DFT results

compound	functional	remark	reaction energy (each species adsorbed separately) [eV]
dissociation step *CNH → *NH + *C on the (111) facet of Mo	optB88-vdW//rev-vdW-DF2	not checked against measurements	-0.45